DFT results

[r²SCAN] orthorhombic Co10BaAs6 [Pnma, #62]: ρ_calc = 7.83 g/cm3, energy relative to competing phases = 60 meV/atom, E_coh per atom = 4.14 eV/atom, density of states at the Fermi level = 0.46 per eV per atom
[r²SCAN] trigonal WSiP3 [P-3m1, #164]: ρ_calc = 5.51 g/cm3, energy relative to competing phases = 11 meV/atom, E_coh per atom = 4.89 eV/atom
[DFT-LDA] Zr30BeIn4CBi18 [P31m]: ρ_calc = 10.04 g/cm3, energy relative to competing phases = 12 meV/atom, density of states at the Fermi level = 0.42 per eV per atom
[r2SCAN+rVV10] LiInHfZrS6 [C2]: ρ_calc = 4.49 g/cm3, energy relative to competing phases = 41 meV/atom, E_coh per atom = 5.03 eV/atom
[r2SCAN+U] cubic Cr3B7O13Br: ρ_calc = 3.86 g/cm3, energy relative to competing phases = -55 meV/atom
[r²SCAN] orthorhombic Nb3La2C5 [Pmmn, #59]: ρ_calc = 6.70 g/cm3, energy relative to competing phases = 66 meV/atom, E_coh per atom = 6.97 eV/atom, density of states at the Fermi level = 0.27 per eV per atom
[r2SCAN+rVV10] orthorhombic Al2Te2S [C222_1, #20]: ρ_calc = 3.97 g/cm3, energy relative to competing phases = 48 meV/atom, E_coh per atom = 3.83 eV/atom
[r²SCAN] tetragonal InZnPt2Ba2 [P-4m2, #115]: ρ_calc = 8.77 g/cm3, energy relative to competing phases = 79 meV/atom, E_coh per atom = 3.92 eV/atom, density of states at the Fermi level = 0.39 per eV per atom